hexagonal ErCuIn (#189) was studied in r²SCAN, where its width of hyperbolic range equals 0.00 eV and its mean interband ε2 from 800 to 2500 nm equals 34.